Compound; Space group; Theory; Result
In₃PdCa₂; #194; r²SCAN; "In quadrupolar coupling constant C_Q (absolute value) 170 MHz; highest zero-field quadrupole resonance frequency of the In nuclei 28.0 MHz"
GaZnAg₄; #25; r²SCAN; "absorption cross section per unit volume of a small sphere in water from 400 to 700 nm 17 μm²/μm³; absorption cross section per unit volume of a small sphere in water from 700 to 1350 nm 2.5 μm²/μm³"
Pt₁₂CaB₆; #166; r²SCAN; "average Bader volume of Ca 15.8 Å³; average Bader volume of Pt 18.6 Å³; average Bader volume of B 6.7 Å³"
In₂IrLa₈; #12; r²SCAN; "reflectivity at 450 nm 61 %; reflectivity at 550 nm 60 %; reflectivity at 633 nm 61 %; reflectivity at 650 nm 61 %"